DFT results

At the DFT-PBEsol level, Hf3Co3Cu4 [P3m1] shows a mass per unit volume of 11.33 g cm⁻³, an avg. NN distance rNN of 2.577 angstrom, a unit-cell edge length a of 2.755 angstrom, a lattice parameter c of 21.56 angstrom and an average of the 12 shortest interatomic distances from the Hf site of 2.789 angstrom.